Q: What does r2SCAN give for HgTlLi2F8 (#119)?
A: The largest spin moment within a sphere is 0.32 μB.

Q: What does r2SCAN+rVV10 give for C12H28O4P2Se4 (#2)?
A: The field gradient Vzz (P) is -3.55 ×10²¹ V/m² and the field gradient's asymmetry (P) is 0.33.

Task: estimate the HSE06 result for InMn3Cs2F12 (#166).
Answer: sizes of the largest moments within atomic spheres (Mn) 3.95 μB

Task: estimate the r2SCAN result for Sc6SnSe3 (P21/m).
Answer: electrons per atom (filled shells, Se 4p) 4.7 and band centre from the Fermi level (filled shells, Se 4p) -5.02 eV